First-principles data

Crystal & Symmetry & Functional & Atomic volume [Å³ per atom] \\
\hline
BaPdTlPb & Cmc2$_{1}$ & r2SCAN meta-GGA & 28.7 \\
CdScPuO$_{6}$ & P$\bar{3}$1c & r2SCAN+U & 13.4 \\
Sc$_{2}$(CN$_{2}$)$_{3}$ & C2/m & r2SCAN meta-GGA & 10.9 \\
InNbF5 & Imma & r2SCAN meta-GGA & 19.2 \\